[DFT-PBEsol] GaInTi4 in C2/m: elastic Debye temperature = 400.6 K